Calculated properties

gallium monoarsenide [F$\bar{4}$3m], 1/6[11$\bar{2}$](111) slip, in the glide set, under 3% compressive strain along the plane's normal, counting the work against that constant stress; PBEsol on r²SCAN geometries (remark: not checked against measurements); unstable stacking fault energy (relaxed only along the normal): 1429 mJ/m²; fault energy after the whole slip (relaxed only along the normal): 66.1 mJ/m²
germanium [Fd$\bar{3}$m], 1/2[110](001) slip, between atomic planes 1.42 Å apart; LDA on r²SCAN geometries (remark: not checked against measurements); unstable stacking fault energy (relaxed only along the normal): 1758 mJ/m²
carborundum [P6$_{3}$mc], 1/3[$\bar{1}$100](0001) slip, 4H polytype, in the glide set, with 10×10²⁰ free holes per cm³; HSE06 on r²SCAN geometries (remark: not checked against measurements); unstable stacking fault energy (relaxed only along the normal): 2595 mJ/m²; fault energy after the whole slip (relaxed only along the normal): 12.4 mJ/m²
boron nitride [F$\bar{4}$3m], 1/2[110](001) slip, between atomic planes 0.90 Å apart; LDA on r²SCAN geometries (remark: not checked against measurements); unstable stacking fault energy (relaxed only along the normal): 14229 mJ/m²
titanium disilicide [Cmcm], slip on (010) with slip vector [100], between atomic planes 1.58 Å apart, axes a < c < b; LDA on r²SCAN geometries (remark: not checked against measurements; the true top may lie between two points); unstable stacking fault energy (relaxed only along the normal): 2381 mJ/m²
platinum [Fm$\bar{3}$m], 1/6[11$\bar{2}$](111) slip; r2SCAN meta-GGA (remark: not checked against measurements); unstable stacking fault energy (relaxed only along the normal): 338 mJ/m²; fraction of the slip at the energy's maximum (relaxed only along the normal): 0.88; greatest restoring stress (relaxed only along the normal): 4.12 GPa; fault energy after the whole slip (relaxed only along the normal): 336 mJ/m²
titanium monoaluminide [P4/mmm], 1/2[1$\bar{1}$0](111) slip; RPBE on r²SCAN geometries (remark: not checked against measurements); unstable stacking fault energy (relaxed only along the normal): 843 mJ/m²
aluminum monophosphide [F$\bar{4}$3m], 1/2[1$\bar{1}$0](111) slip, in the glide set; r2SCAN meta-GGA (remark: not checked against measurements); unstable stacking fault energy (also relaxed sideways): 1472 mJ/m²; fraction of the slip at the energy's maximum (also relaxed sideways): 0.25
elemental silicon [Fd$\bar{3}$m], 1/6[11$\bar{2}$](111) slip, in the glide set; PBEsol on r²SCAN geometries (remark: not checked against measurements); unstable stacking fault energy (relaxed only along the normal): 1751 mJ/m²; fault energy after the whole slip (relaxed only along the normal): 34.6 mJ/m²
boron monoarsenide [F$\bar{4}$3m], 1/2[1$\bar{1}$0](111) slip, in the glide set; r2SCAN meta-GGA (remark: not checked against measurements); unstable stacking fault energy (relaxed only along the normal): 6200 mJ/m²; fraction of the slip at the energy's maximum (relaxed only along the normal): 0.5; greatest restoring stress (relaxed only along the normal): 71.46 GPa
Al3Sc [Pm-3m], slip by 1/6[11-2] on (111), between atomic planes 2.38 Å apart, under 2% compressive biaxial strain in the plane; r2SCAN meta-GGA (remark: not checked against measurements); unstable stacking fault energy (relaxed only along the normal): 622 mJ/m²; fraction of the slip at the energy's maximum (relaxed only along the normal): 0.73; greatest restoring stress (relaxed only along the normal): 8.20 GPa; fault energy after the whole slip (relaxed only along the normal): 569 mJ/m²
iridium [Fm$\bar{3}$m], 1/2[110](001) slip; LDA on r²SCAN geometries (remark: not checked against measurements); unstable stacking fault energy (relaxed only along the normal): 1263 mJ/m²
zinc monoselenide [F$\bar{4}$3m], 1/2[1$\bar{1}$0](111) slip, in the shuffle set, under 3% compressive strain along the plane's normal, counting the work against that constant stress; PBEsol on r²SCAN geometries (remark: not checked against measurements); unstable stacking fault energy (relaxed only along the normal): 804 mJ/m²
Zr [P63/mmc], slip by 1/3[2-1-10] on (0001); r2SCAN meta-GGA (remark: not checked against measurements); unstable stacking fault energy (relaxed only along the normal): 483 mJ/m²; fraction of the slip at the energy's maximum (relaxed only along the normal): 0.5; greatest restoring stress (relaxed only along the normal): 5.34 GPa
GaSb [F-43m], slip by 1/2[1-10] on (111), in the glide set; LDA on r²SCAN geometries (remark: not checked against measurements); unstable stacking fault energy (relaxed only along the normal): 2666 mJ/m²
boron monophosphide [F$\bar{4}$3m], 1/2[110](001) slip, between atomic planes 1.13 Å apart; r2SCAN meta-GGA (remark: not checked against measurements); unstable stacking fault energy (relaxed only along the normal): 6264 mJ/m²; fraction of the slip at the energy's maximum (relaxed only along the normal): 0.5; greatest restoring stress (relaxed only along the normal): 76.39 GPa